crystal  system  method  remark  result
a free-standing (111) film of 5 cation layers cut from monoclinic (P21/c) HfO2  2×1 cell, bare  r2SCAN on r2SCAN+rVV10 geometries  not checked against measurements  surface energy γ (mean of both faces) 1.49 J/m2; energy measured from that of the bulk P21/c monoclinic structure 450.9 meV per cation; magnitude of the vacuum potential step across the slab 0.00 eV
unsupported (100) nanosheet comprising 6 cationic layers of orthorhombic Pbcn-Hf$_{0.5}$Zr$_{0.5}$O$_2$  clean film at a biaxial strain of -1.5%, Hf planes alternating with Zr planes, indexed to a 4.9 × 5.7 × 5.2 Å bulk cell  r2SCAN+rVV10  not checked against measurements; it may have no barrier to the lower form; only metastable  surface energy γ (mean of both faces, relative to the equally strained crystal) 2.32 J/m2; energy with respect to strain-free monoclinic bulk (P21/c) 832.6 meV per cation; relative energy (vs. this slab's lowest-energy structure found) 143 meV per cation; magnitude of the vacuum potential step across the slab 0.44 eV
a free-standing (011) film of 8 cation layers cut from polar orthorhombic (Pca21) ZrO2  polar axis c, in-plane lattice relaxed, with areas as cut, with 1 × (OH⁻ added on the positive face and H⁺ added on the negative face) per 38 Å² cell  HSE06 on r2SCAN+rVV10 geometries  not checked against measurements  surface energy γ (mean of both faces, relative to the crystal and free H2O at 0 K) 1.01 J/m2; energy with respect to the bulk monoclinic (P21/c) phase and isolated H$_2$O at 0 K 360.1 meV per cation; bulk energy of the parent phase with respect to monoclinic P21/c bulk 62.7 meV per cation